Calculated properties

compound	symmetry	case	theory	remark	result
α-quartz silica	-	hydrogen interstitial defect (H_i), net magnetization 1 μB (q = 0), 0 μB (q = -1)	HISS	one charge is never the lowest (negative U); such values missed their lab check	vertical emission energy if radiative (electron capture at charge 0) 0.68 eV; vertical photoionization energy (electron release from charge -1) 6.35 eV; vertical emission energy if radiative (hole capture at charge -1) 2.62 eV; vertical photoionization energy (hole release from charge 0) 8.30 eV
β-Si3N4	P63/m	vacancy of N next to a vacancy of Si, on the N site with 3 Si neighbours at a mean 1.73 Å, net spin 2 μB at charge +1 and 1 μB at charge 0	HISS	such values missed their lab check	vertical emission energy if radiative (electron capture at charge +1) 4.06 eV; vertical photoionization energy (electron release from charge 0) 6.08 eV; vertical emission energy if radiative (hole capture at charge 0) 0.55 eV; vertical photoionization energy (hole release from charge +1) 2.57 eV
monoclinic hafnium oxide	-	substitutional bromine impurity at the oxygen site (Br_O), 3-fold Hf-coordinated O site, mean distance 2.08 Å, total magnetic moment 1 μB for q = +2 and 0 μB for q = +1	DD-r2SCAN	it has rearranged away from the named sites; one charge is never the lowest (negative U); such values missed their lab check	vertical emission energy if radiative (electron capture at charge +2) 4.04 eV
α-gallium nitride	-	boron-vacancy pair (B_Ga–V_Ga), μ_tot(q = +2) = 1 μB, μ_tot(q = +1) = 0 μB, q = +1 in a metastable atomic configuration	HSE06	the same atoms are lower as another defect; the spin is unsure; may be a broken-symmetry spin state; such energies were too low in their lab check	vertical emission energy if radiative (electron capture at charge +2) 2.04 eV; vertical photoionization energy (hole release from charge +2) 1.17 eV
c-silicon	-	vacancy-hydrogen pair (V_Si–H_i), net magnetization 0 μB (q = +1), 1 μB (q = 0)	DD-r2SCAN	such values missed their lab check	vertical emission energy if radiative (electron capture at charge +1) 0.87 eV; vertical photoionization energy (electron release from charge 0) 1.12 eV; vertical photoionization energy (hole release from charge +1) 0.28 eV
4H-silicon carbide	-	chlorine-vacancy pair (Cl_C–V_C), hh configuration (hexagonal C site + hexagonal C site), total magnetic moment 1 μB for q = +2 and 0 μB for q = +1, metastable configuration for q = +2	r²SCAN	such energies were too low in their lab check	vertical emission energy if radiative (electron capture at charge +2) 1.17 eV; vertical photoionization energy (electron release from charge +1) 2.13 eV; vertical emission energy if radiative (hole capture at charge +1) 0.48 eV; vertical photoionization energy (hole release from charge +2) 1.44 eV
diamond-cubic germanium	Fd-3m	cobalt on a lattice site (Co_Ge), net magnetization 1 μB (q = 0), 2 μB (q = -1)	DD-r2SCAN	may be a broken-symmetry spin state; depends on the cell's size; such values missed their lab check	vertical emission energy if radiative (electron capture at charge 0) 0.49 eV; vertical photoionization energy (electron release from charge -1) 0.55 eV; vertical emission energy if radiative (hole capture at charge -1) 0.16 eV; vertical photoionization energy (hole release from charge 0) 0.22 eV
C	Fd-3m	Ge on C's site next to a vacancy of C, net spin 1 μB at charge -1 and 0 μB at charge -2	HISS	such values missed their lab check	vertical emission energy if radiative (electron capture at charge -1) 2.94 eV; vertical photoionization energy (electron release from charge -2) 3.09 eV; vertical emission energy if radiative (hole capture at charge -2) 2.93 eV; vertical photoionization energy (hole release from charge -1) 3.08 eV